| Compound | Case | Functional | Remark | Result |
|---|---|---|---|---|
| bare MgO(100) surface | surface O atom (bonded to 5 Mg, and to Si of the adsorbate; 0.1 Å above the adsorbate-free surface's top heavy atom) beside intact adsorbed trisilylamine, coverage 0.71 per nm² | HSE06 ΔSCF on r2SCAN+rVV10 geometries | its lab check passed, but had no case like this; at best metastable, as a reacted form is lower | BE(O 1s) relative to E_vac of the surface prior to adsorption (single-line experimental calibration) 535.35 eV; XPS chemical shift of O 1s from the substrate component 1.65 eV |
| InHF + Cl⁻ channel of DEA to gaseous InHFCl | - | CCSD(T)//ωB97X-D3(BJ) | not checked against measurements | thermochemical onset at 0 K 0.38 eV |
| one In atom on suspended single-layer 1H-MoSe2 with a vacancy cluster of one Mo plus its six nearest-neighbour Se atoms | where it lands | r2SCAN+rVV10 | this method missed its lab check | vertical distance from the sheet midplane 0.00 Å |
| bare amorphous Al2O3 | Cl atom (in Cl2Si; bonded to Si; one of 2 alike) of reacted SiCl4 (split into Cl2Si (on O) and 2 × Cl (on Al)), coverage 0.90 per nm² | HSE06 ΔSCF on r2SCAN+rVV10 geometries | not checked against measurements; one small patch, and a learned potential made the glass; other products may be lower | E_B(Cl 2p3/2) − E_B(Cl 2p3/2, Cl bonded to Si in SiCl4 gas) -0.20 eV |